Crystal  Symmetry  Case  Theory  Remark  Computed band gap [eV]  experimental value
InAl2P2N  Imm2  -  GGA-PBEsol  -  0.8  -
Ca$_6$SeTe$_2$S$_3$  #5  -  DD-RSH-CAM+SOC  -  2.9  -
MgCa2F6  P-31m  +3% uniaxial strain along [0001], other dimensions held  N12-SX  -  9.2  -
TiGeTe$_4$  #18  -  HSE06  -  0.0  -
ZrRh2  Fd-3m  on the lattice of ZrCo2  HSE06  -  0.0  -
Cu$_2$ZnGeSeSTe$_2$  #8  in the unit cell of Cu$_2$ZnSiSeSTe$_2$  HISS  doubtful  0.8  -
LuBrI2  P21/m  +1.5% biaxial strain in the (010) plane, other dimensions held  mTASK  -  4.1  -
WPtAg  #129  ε$_{biax}$ = +2.4% in the (001) plane  BLYP  -  0.0  -
MgCd$_2$Be$_2$Te$_5$  #119  +3.38% shear deformation between [001] and [110]  HSE06  -  2.4  -
ScInZnSe$_3$  #63  ε$_{biax}$ = +1% in the (010) plane  r2SCANh  -  1.9  -
Pd5SnSe2  I4/mmm  +1.5% biaxial strain in the (001) plane  r2SCAN+D3(BJ)-ATM  -  0.0  -
Ti$_6$Ru$_2$CoNiCu$_2$  #107  -  HSE12  -  0.0  -
Sc$_2$Al  #139  -  HISS+SOC  -  0.0  -
NbIrPb  #216  -  HSE06  -  1.4  -
LiBiTi$_2$O$_6$  #99  -  CAM-B3LYP+SOC  -  6.7  -
CaInSeS  R3m  on the lattice of CaYSeS  TM  -  0.0  -
Mg$_2$OS  #59  -  ωB97X  -  9.4  -
sphalerite (ZnS)  -  +1.5% shear deformation between [110] and [001]  r²SCAN  -  2.7  unstrained ZnS (β, F-43m): band gap 3.6 eV (0 K)
MgLaZnIn$_2$  #119  -  PBEsol+D3(BJ)  -  0.0  -
CaAgGe  #194  -  HSE06  -  0.0  -
Ir$_8$PdPt  #83  -  LDA (VWN)  -  0.0  -
CaSn$_2$S$_3$  #164  in the unit cell of CaSn$_2$Se$_3$  HSE06  -  1.2  -
RuIn$_2$  #70  under 3 GPa pressure  HSEsol  -  0.0  -
Nb6C3N  R3  -  PBEsol+DMFT  -  0.0  -
MgZn$_5$S$_4$Se$_2$  #156  -  DD-PBE0  -  3.0  -
La6As2SbBi2P  C2/m  -  HSE06  -  0.0  -
Mg2SiO4  Fd-3m  -  GGA-PBEsol  -  4.9  Mg2SiO4 (forsterite, Pnma): band gap 8.8 eV
TiRuO$_3$  #148  -  WC  doubtful: the gap is so narrow that the bands may be crossed or inverted  0.1  -
Cu2MoBr6  R-3  +2.4% biaxial strain in the (0001) plane  LDA  -  0.0  -
CaRu2GeP  I4mm  -  HSE06  -  0.0  -
Sb4GaPAs4  R3m  on the lattice of In4GaPAs4  HSE06  -  0.0  -
CaRu$_2$Al$_3$  #123  -  TM  -  0.0  -